First-principles data

Crystal, Symmetry, Theory, Mass per unit volume [g/cm^3], E_hull (compound itself excluded from the hull) [meV per atom], Cohesive energy [eV atom⁻¹], N(EF) [per eV per atom]
orthorhombic AlPt2La, No. 63, DFT-r2SCAN, 11.21, -22, 5.95, 0.45